Computed values

PBEsol on r²SCAN+rVV10 geometries gives a freestanding (10-10)-oriented film of wurtzite AlN (P63mc, 6 cation layers thick) (bare 3×2 supercell of 92 Å² with 1 Y substituting for Al, dopants in the surface cation layer) (remark: the same calculation in r2SCAN+rVV10 missed its lab check) a segregation energy from the film's middle (negative if favorable) of -2.137 eV per Y.
r²SCAN on r²SCAN+rVV10 geometries gives a freestanding (10-10)-oriented film of wurtzite GaN (P63mc, 6 cation layers thick) (2x1 cell, bare film, Y-doped at 1 Ga sites, cell area 33 Å², dopants in the 2nd cation layer) (remark: the same calculation in r2SCAN+rVV10 missed its lab check) a segregation energy from the film's middle (negative if favorable) of -0.235 eV per Y.
r²SCAN on r²SCAN+rVV10 geometries predicts that a free-standing (111) slab of polar orthorhombic (Pca21) HfO2 with 6 cation layers (polar axis c, OH⁻ and H⁺ added on the positive and negative faces (1 × each), co-doped 2 Y for Hf and 1 O vacancy per 45 Å² cell, dopants in the negative face's top cation layer) (remark: the same calculation in r2SCAN+rVV10 missed its lab check; includes a lasting rearrangement of the host) has a segregation energy from the film's middle (negative if favorable) of -0.834 eV per Y.
PBEsol on r²SCAN+rVV10 geometries gives an unsupported 6-cation-layer ZrO2 (001) slab cleaved from the monoclinic P21/c phase (2×1 cell, bare, 1 Y_Zr + 1 H_i per 54 Å² cell, dopants in the outermost cation layer) (remark: the same calculation in r2SCAN+rVV10 missed its lab check) a segregation energy from the film's middle (negative if favorable) of -1.301 eV per Y.